crystal  space group  theory  result
C16H16N2O4Se  C2/c  r²SCAN+rVV10  E_f -0.2 eV/atom
BaPt2Sn2  C2/m  r2SCAN meta-GGA  principal EFG component V_zz at the Ba site -13.6 ×10²¹ V/m²; asymmetry parameter of the electric field gradient at Ba 0.34; Ba quadrupolar coupling magnitude 77.8 MHz; maximum barium nuclear quadrupole resonance (NQR) frequency 39.7 MHz; principal EFG component V_zz at the Sn site 15.0 ×10²¹ V/m²; asymmetry parameter of the electric field gradient at Sn 0.10